DFT results

Formula & Symmetry & Functional & net magnetic moment μ [μB per atom] \\
\hline
SrLuOsH7 & P3m1 & r2SCAN & 0.00 \\
NbSb2S2 & P-6m2 & vdW-DF-cx & 0.00 \\
mercury(II) molybdate (HgMoO4) & I41/a & r2SCAN & 0.00 \\
BaPoO3 & R3c & HSE06 & 0.00 \\
CaN & C2/m & r2SCAN+rVV10 & 0.00 \\
Cu2ZnCl4 & I-42m & r2SCAN+rVV10 & 0.00 \\
NaCaBS3 & P-6 & r2SCAN+rVV10 & 0.00 \\
Nb3ReCo2 & Fmm2 & r2SCAN & 0.00 \\
iron carbodiimide (FeCN2) & P63/mmc & r2SCAN & 0.00 \\
RbC2O2 & I4/mmm & r2SCAN & 0.00 \\
SrPdSn3 & I4mm & r2SCAN & 0.00 \\
YbCu4Cd & F-43m & r2SCAN & 0.00 \\
lanthanum niobate (LaNbO4) & P21 & r2SCAN & 0.00 \\
Rb3YF6 & Fm-3m & r2SCAN+rVV10 & 0.00 \\
Cs6OTe2 & Fm-3m & r2SCAN+rVV10 & 0.00 \\
Rh2Al2Si & P-3m1 & r2SCAN & 0.00 \\
Ge2(OH)Br & Cm & r2SCAN+rVV10 & 0.00 \\
Th2As3S & P4mm & r2SCAN & 0.00 \\
Cd7Sb2 & R-3m & r2SCAN+rVV10 & 0.00 \\
BCBF (BaCa(BO3)F) & P-62m & r2SCAN & 0.00 \\
LiNbO3-type magnesium metasilicate & - & r2SCAN & 0.00 \\
Li3Bi3Se2S4 & C2/m & r2SCAN+rVV10 & 0.00 \\
ZnTe2O5 & Pbcn & r2SCAN & 0.00 \\
Ag2WS4 & I-42m & r2SCAN+rVV10 & 0.00 \\
YTaN2 & P63/mmc & r2SCAN & 0.00 \\
vanadium antimonate (VSbO4) & C2 & r2SCAN & 0.00 \\
RbSr3SbO6 & R-3c & r2SCAN & 0.00 \\
Cs3Na2LiSb2 & P63/mmc & r2SCAN & 0.00 \\
LiMg4Au5Ge5 & I-4 & PBEsol & 0.00 \\
ordered Mg0.4Zn0.6Se & I-4m2 & r2SCAN & 0.00 \\
BeB2C2 & Pmc21 & r2SCAN & 0.00 \\
Ra2AuTl & Pmma & r2SCAN & 0.00 \\